First-principles data

When trigonal RbGaPH (11$\bar{2}$0) (P3m1) (3.9 Å thick film) is calculated with r2SCAN meta-GGA, the ionization potential is 3.54 eV.

We ran r2SCAN meta-GGA on a 2D sheet of InGa$_{3}$Se$_{4}$ (remark: doubtful) and found that its ionization potential is 6.13 eV.